r²SCAN+rVV10 gives a zero-bias junction of FE Hf0.5Zr0.5O2(001) (Pca2_1) with Ti-terminated TiN(111) on both sides (8 cation planes thick, ordered alloy, rock-salt TiN strained to fit the film, abrupt single-domain model, polarization counted from cubic fluorite, with Sc in place of all the outermost cations and 1/2 O removed for each outermost cation at its top interface, polarized toward the top interface) (remark: not checked against measurements; electrons in the film probably pin an interface's barrier; the film became distorted at an interface; the reference film became distorted at an interface) a Δ(E_CBM − EF) at the top interface relative to the stoichiometric termination of -0.03 eV.
RPBE on r²SCAN+rVV10 geometries gives a short-circuited Mo(110)/HfO2(001)/Mo(110) capacitor with a polar Pca2_1 film (8 cation planes thick, bcc Mo strained to fit the film, abrupt single-domain model, polarization counted from cubic fluorite, with 1/2 N added for each outermost cation at its top interface, polarized away from the top interface) (remark: not checked against measurements) a Δ(E_CBM − EF) at the top interface relative to the stoichiometric termination of 0.00 eV.
RPBE on r²SCAN+rVV10 geometries gives a short-circuited Ru(0001)/HfO2(111)/Ru(0001) capacitor with a polar Pca2_1 film (6 cation planes thick, hcp Ru strained to fit the film, abrupt single-domain model, polarization counted from cubic fluorite, with 1 O added for each outermost cation at its top interface, polarized away from the top interface) (remark: not checked against measurements) a Δ(E_CBM − EF) at the top interface relative to the stoichiometric termination of 0.77 eV.
LDA on r²SCAN+rVV10 geometries predicts that a zero-bias junction of w-Al0.67Sc0.33N(0001) with Ti-terminated TiN(111) on both sides (8 cation planes thick, ordered alloy with zigzag chains of the rarer cation, rock-salt TiN strained to fit the film, abrupt single-domain model, with Sc in place of all the outermost cations at its top interface, polarized toward the top interface) (remark: not checked against measurements; the electrode is strained by up to 5.6%) has a Δ(E_CBM − EF) at the top interface relative to the stoichiometric termination of -0.34 eV.
LDA on r²SCAN+rVV10 geometries gives a polar o-phase (Pca21) Hf0.5Zr0.5O2 (111) layer between two grounded Pt (111) contacts (6 cation planes thick, ordered alloy, fcc Pt strained to fit the film, abrupt single-domain model, polarization counted from cubic fluorite, with 1 O added for each outermost cation at its top interface, polarized away from the top interface) (remark: not checked against measurements; an electrode reconstructed; an electrode reconstructed in the reference capacitor) a Δ(E_CBM − EF) at the top interface relative to the stoichiometric termination of 0.59 eV.
PBEsol on r²SCAN+rVV10 geometries gives a zero-bias junction of FE Hf0.5Zr0.5O2(001) (Pca2_1) with Ta-terminated TaN(111) on both sides (8 cation planes thick, ordered alloy, rock-salt TaN strained to fit the film, abrupt single-domain model, polarization counted from cubic fluorite, with 1 O removed for each outermost cation at its top interface, polarized toward the top interface) (remark: not checked against measurements; an electrode reconstructed; an electrode reconstructed in the reference capacitor) a Δ(E_CBM − EF) at the top interface relative to the stoichiometric termination of -1.16 eV.
RPBE on r²SCAN+rVV10 geometries gives a wurtzite Al0.67Sc0.33N(0001) capacitor with short-circuited Mo(110) electrodes (8 cation planes thick, ordered alloy with zigzag chains of the rarer cation, bcc Mo strained to fit the film, single domain, with Mg in place of all the outermost cations at its top interface, polarized toward the top interface) (remark: not checked against measurements; an interface reacted) a Δ(E_CBM − EF) at the top interface relative to the stoichiometric termination of -0.38 eV.
TASK on r²SCAN+rVV10 geometries gives (0001)-oriented wurtzite-type Al0.67Sc0.33N between Ru(0001) electrodes at zero bias (8 cation planes thick, ordered alloy with zigzag chains of the rarer cation, hcp Ru strained to fit the film, abrupt single-domain model, with 1/3 N added for each outermost cation at its top interface, polarized toward the top interface) (remark: not checked against measurements) a Δ(E_CBM − EF) at the top interface relative to the stoichiometric termination of 0.17 eV.
TASK on r²SCAN+rVV10 geometries predicts that a polar o-phase (Pca21) Hf0.5Zr0.5O2 (111) layer between two grounded Rh (111) contacts (6 cation planes thick, ordered alloy, fcc Rh strained to fit the film, abrupt single-domain model, polarization counted from cubic fluorite, with 1/2 H added for each outermost cation at its top interface, polarized toward the top interface) (remark: not checked against measurements) has a Δ(E_CBM − EF) at the top interface relative to the stoichiometric termination of 0.01 eV.
PBEsol on r²SCAN+rVV10 geometries gives a tetragonal P4mm BaTiO3(001) ferroelectric capacitor with Pt(001) electrodes under short-circuit boundary conditions (17 cation planes, BaO termination, platinum (fcc) strained to fit the film, abrupt single-domain model, calcium replacing every outermost cation at the top interface, polarization pointing away from the top) (remark: not checked against measurements) a Δ(E_CBM − EF) at the top interface relative to the stoichiometric termination of 0.29 eV.
r²SCAN+rVV10 gives a polar o-phase (Pca21) Hf0.5Zr0.5O2 (001) layer between two grounded Si-terminated CoSi2 (001) contacts (8 cation planes thick, ordered alloy, fluorite-type CoSi2 strained to fit the film, abrupt single-domain model, polarization counted from cubic fluorite, with 1/2 O added for each outermost cation at its top interface, polarized toward the top interface) (remark: not checked against measurements; the electrode is strained by up to 5.1%) a Δ(E_CBM − EF) at the top interface relative to the stoichiometric termination of -0.47 eV.
LDA on r²SCAN+rVV10 geometries gives a shorted capacitor of polar (Pca21) Hf0.5Zr0.5O2 (001) between O-ended RuO2(100) electrodes (8 cation planes thick, ordered alloy, rutile RuO2 strained to fit the film, abrupt single-domain model, polarization counted from cubic fluorite, with 1/2 O added and 1/2 H added for each outermost cation at its top interface, polarized away from the top interface) (remark: not checked against measurements; sensitive to spin; the film became distorted at an interface; sensitive to spin in the reference capacitor; the reference film became distorted at an interface) a Δ(E_CBM − EF) at the top interface relative to the stoichiometric termination of 0.12 eV.
RPBE on r²SCAN+rVV10 geometries gives a short-circuited Ru(0001)/ZrO2(111)/Ru(0001) capacitor with a polar Pca2_1 film (6 cation planes thick, hcp Ru strained to fit the film, abrupt single-domain model, polarization counted from cubic fluorite, with 1/2 H added for each outermost cation at its top interface, polarized away from the top interface) (remark: not checked against measurements) a Δ(E_CBM − EF) at the top interface relative to the stoichiometric termination of 0.08 eV.
TASK on r²SCAN+rVV10 geometries gives a Pca2_1 Hf0.5Zr0.5O2(001) ferroelectric capacitor with RuAl(110) top and bottom electrodes in short circuit (8 cation planes thick, ordered alloy, CsCl-type RuAl strained to fit the film, abrupt single-domain model, polarization counted from cubic fluorite, with 1/2 O added and 1/2 H added for each outermost cation at its top interface, polarized away from the top interface) (remark: not checked against measurements) a Δ(E_CBM − EF) at the top interface relative to the stoichiometric termination of 0.00 eV.
LDA on r²SCAN+rVV10 geometries predicts that a short-circuited Mo(110)/Hf0.5Zr0.5O2(001)/Mo(110) capacitor with a polar Pca2_1 film (8 cation planes thick, ordered alloy, bcc Mo strained to fit the film, abrupt single-domain model, polarization counted from cubic fluorite, with W in place of all the outermost cations and 1 O added for each outermost cation at its top interface, polarized away from the top interface) (remark: not checked against measurements; the film became distorted at an interface) has a Δ(E_CBM − EF) at the top interface relative to the stoichiometric termination of 0.80 eV.
r²SCAN+rVV10 gives a short-circuited W(110)/Hf0.5Zr0.5O2(001)/W(110) capacitor with a polar Pca2_1 film (8 cation planes thick, ordered alloy, bcc W strained to fit the film, abrupt single-domain model, polarization counted from cubic fluorite, with Mo in place of all the outermost cations and 1 O added for each outermost cation at its top interface, polarized away from the top interface) (remark: not checked against measurements; sensitive to spin) a Δ(E_CBM − EF) at the top interface relative to the stoichiometric termination of 0.65 eV.